Q: What does LDA give for Mn occupying the Ru sublattice at the Σ9 (221)[1-10] symmetric tilt boundary of CsCl-structured RuAl (boundary loaded with 1.25 solute atoms per nm²)?
A: The magnetic moment of the Mn solute is 2.95 μB.